{"formula": "CsCdInS₃", "sg": "Cmcm, #63", "xc": "vdW-DF3-opt2", "formation energy per atom [eV per atom]": -0.83}